r2SCAN with half a core hole predicts that an O atom (neighbours Ga at 1.86 Å (which has 4 O), Zn at 1.96 Å (5 O), In at 2.22 Å (6 O), In at 2.30 Å (5 O); 1.55 Å from the defect) at an O vacancy (charge +2; the missing O was bonded to 3 In and 1 Zn; nearest metals In at 1.8 Å, Zn at 2.2 Å, In at 2.4 Å, In at 2.6 Å and Zn at 3.3 Å) in amorphous InGaZnO4 (cooled at 270 K/ps) (1 eV broadening, energy scale calibrated to ZnO's measured peak) (remark: not checked against measurements; a learned potential made the glass; includes a lasting rearrangement of the glass) has an O K-edge XAS peak cross-section (1st of 2 peaks) of 1.30 Mb and a σ_peak (O K-edge, 2nd of 2 peaks) of 0.58 Mb.
DD-PBE0 on HSE06 geometries predicts that the Ta(Hf)–Y(Hf) center in monoclinic HfO2 in No. 14 (charge +1, spin 1/2, about C1 symmetry, nucleus: O with 3 Hf at 2.03 to 2.15 Å, 2.76 Å from the atom with the most spin) has an isotropic hyperfine interaction with the oxygen-17 nucleus of -9.15 MHz, a ¹⁷O anisotropic hfi parameter (A∥ − a)/2 of -10.3 MHz, an e²qQ/h for ¹⁷O of -1.31 MHz and a N↑ − N↓ in the atom's Voronoi cell of 0.059 electrons.